Calculated properties

Within PBEsol with a finer k-mesh on r2SCAN+rVV10 geometries, a shorted capacitor of tetragonal (P4mm) PbTiO3 (001) between Ru-ended RuAl(001) electrodes (16 cation planes thick, ending in TiO2 below and PbO above, CsCl-type RuAl strained to fit the film, abrupt single-domain model, polarized toward the top interface) (remark: the same calculation in HSE06 missed its lab check; the electrode is strained by up to 8.0%) is found to have an electron barrier (interface that the polarization points away from) of 0.59 eV, an electron barrier (interface that the polarization points toward) of 0.40 eV, a hole barrier (interface that the polarization points away from) of 1.10 eV and a hole barrier (interface that the polarization points toward) of 1.29 eV.
Within optB88-vdW//rev-vdW-DF2, the reaction Al(C2H5)(acac)* → Al(C2H5)* + acac* on Al/Cu-terminated η2-CuAl(001) (axes b < c < a) (acac: acetylacetonate) (remark: the same calculation in rev-vdW-DF2 missed its lab check) is found to have an activation barrier from the adsorbed reactant of 1.80 eV.
An S atom (in SH; bonded to H, and to Si of the surface) of reacted H2S (split into SH (on Si) and H (on Si)) on bare 2×2 adatom–rest-atom reconstructed (111) face of Si (surface coverage 0.65 nm⁻²) was studied in HSE06 ΔSCF on r2SCAN+rVV10 geometries (remark: not checked against measurements; the real surface's full reconstruction is left out; other products may be lower), where its core-level S 2p3/2 binding-energy shift (relative to S bonded to 2 H in gaseous H2S) equals -3.02 eV.
Within r²SCAN, Ge at the Ru(0001)/β-Si3N4(0001) coincidence interface (1.58 nm² of interface per solute atom, surface cell ratio 25:3, relative rotation 30°, residual Si3N4 strain 2.6% / 2.6%) (remark: this method missed its lab check; an idealized interface, with no sites tried inside the Si3N4; the fracture surfaces are metastable) is found to have a Rice-Wang change in the work of separation per solute atom (negative if embrittling) (solute on the Ru fracture surface) of -0.53 eV and a change in the work of separation per area (solute on the Ru fracture surface) of -0.05 J/m².
the aqueous cleavage of the Si-O bond of Si(C(CH3)3)(CH3)2-OSiH3 (a cluster model of a silylated oxide or low-k film) by HF with H3O⁺ (3 further explicit waters, etchant at 1 mol/L, its parts already together, direct path with no adduct) was studied in LC-ωPBE-D3(BJ)/SMD//B3LYP-D4 (remark: this method missed its lab check), where its Gibbs energy barrier at 25 °C (largest rise from the reactants or any minimum reached first) equals 108.6 kJ/mol and its log10 of the Eyring rate per bond in s⁻¹ (25 °C, 1 mol/L of preassociated etchant) equals -6.2.
Within r2SCAN+rVV10, cubic zinc-blende AlN with 8.33% of the cations substituted by Sb (unstressed, disorder represented by a single Al44Sb4N48 quasirandom cell) is found to have a mean Bader charge of Al of 2.49 e, a mean Bader charge of Sb of 1.44 e and a mean Bader charge of N of -2.40 e.
Within r²SCAN, a H interstitial defect neighboring a Zn atom occupying a Ga lattice site (H_i–Zn_Ga) in β-Ga2O3 in #12 (4-fold O-coordinated Ga site, mean distance 1.84 Å, total magnetic moment 1 μB for q = +1 and 0 μB for q = 0) (remark: such energies were too low in their lab check) is found to have a vertical emission energy if radiative (electron capture at charge +1) of 2.12 eV.
Within r2SCAN+rVV10, the reaction O-H* + WF6 → O-WF5* + HF (first ligand exchange) on α-cristobalite SiO2(101) bearing 2.4 OSiMe3 groups and 2.4 OH groups per nm² (simulation box cross-sectional area: 1.63 nm2) is found to have a zero-point correction to the activation barrier (from the adsorbed state) of -0.06 eV, a zero-point correction to the transition-state energy (relative to the separated reactants) of -0.04 eV, a zero-point correction to the adsorption energy before reaction of 0.02 eV and a zero-point correction to the reaction energy (from the separated reactants to the separated products) of -0.07 eV.
Within r²SCAN, an O atom (bonded to 1 In and 2 Ga; 3.51 Å from the defect) at an O vacancy (charge +2; the missing O was bonded to 2 In and 2 Ga; nearest metals Ga at 2.0 Å, Ga at 2.1 Å, In at 2.4 Å, In at 2.5 Å and Ga at 3.2 Å) in indium gallium oxide (amorphous, 1 In per 1 Ga) (remark: not checked against measurements; a learned potential made the glass; without the cell's charged background, about 0.2 eV higher per unit of positive charge; with the core hole its sign may differ) is found to have an initial-state O 1s binding-energy shift (relative to its element's mean in the defect-free film) of 0.10 eV and an initial-state O 1s binding-energy shift (relative to the same atom without the defect) of 0.13 eV.
Within HSE06, a Sc atom occupying an Al lattice site neighboring a Ge atom occupying an Al lattice site (Sc_Al–Ge_Al) in AlN (charge 0, spin 1/2, about C1 symmetry, nucleus: Sc with 4 N at 2.05 to 2.10 Å, part of the defect, 2.86 Å from the atom with the most spin) (remark: not checked against measurements; this charge is never the stable one) is found to have a quadrupole coupling eQVzz/h of ⁴⁵Sc of -12.6 MHz and a field-gradient asymmetry η of 0.33.
An O vacancy defect neighboring a Ga atom occupying a Ge lattice site (Vac_O–Ga_Ge) in tetragonal GeO2 (charge 0, spin 1/2, about Cs symmetry, nucleus: O with 3 Ge at 1.87 to 1.93 Å, 1.93 Å from the atom with the most spin, mean of 2 alike) was studied in PBEsol on HSE06 geometries (remark: this charge is never the stable one), where its isotropic ¹⁷O hyperfine coupling a equals -66.7 MHz, its axial ¹⁷O hyperfine coupling b (A∥ = a + 2b) equals -7.20 MHz, its quadrupole coupling eQVzz/h of ¹⁷O equals 7.71 MHz and its net spin on the atom (in its Voronoi cell) equals 0.055 electrons.
A S atom occupying an O lattice site neighboring a S atom occupying an O lattice site (S_O–S_O) in m-HfO2 (charge -1, spin 1/2, on the O site with 3 Hf at a mean 2.08 Å and the O site with 3 Hf at a mean 2.08 Å, about C1 symmetry, nucleus: O with 4 Hf at 2.11 to 2.26 Å, 2.11 Å from the atom with the most spin) was studied in HSE06, where its isotropic ¹⁷O hyperfine coupling a equals -4.94 MHz, its axial ¹⁷O hyperfine coupling b (A∥ = a + 2b) equals -6.70 MHz, its quadrupole coupling eQVzz/h of ¹⁷O equals 0.54 MHz, its field-gradient asymmetry η equals 0.35, its net spin on the atom (in its Voronoi cell) equals 0.084 electrons and its net s spin on the atom (in its PAW sphere) equals 0.001 electrons.